Computed values

- boron carbide (B4C) (Cm), N substituting for C, Wyckoff site 2a, coordination number 4 with B ligands, mean distance 1.56 Å, each chemical potential equal to the energy per atom of the pure element: HSE06 hybrid DFT (remark: not checked against measurements) formation energy with Fermi level in mid gap -0.28 eV, most stable charge with Fermi level in mid gap 1 e, formation energy with Fermi level at valence band top (charge +1) -2.18 eV, formation energy with Fermi level at valence band top (charge -1) 3.09 eV
- cubic Y2O3 (Ia-3), Sc on Y's site, on the 8a site with 6 O neighbours at a mean 2.28 Å, with the pure elements as reservoirs: r²SCAN with HSE06 band edges (remark: not checked against measurements) formation energy with Fermi level in mid gap 0.32 eV, most stable charge with Fermi level in mid gap 0.00 e